First-principles data

4L WSe2 (AbA/BcB/CbC/BcB), sites lettered from the bottom, anions in capitals by DFT (LDA) (remark: not checked against measurements; the LDA lacks long-range dispersion) -> binding energy per pair of adjacent layers 13.11 meV Å⁻²
5-layer stack of BN in Ab Ca Ac Ba Ab stacking, sites lettered from the bottom, anions in capitals by DFT (LDA) (remark: not checked against measurements; the LDA lacks long-range dispersion) -> binding energy per pair of adjacent layers 10.16 meV Å⁻²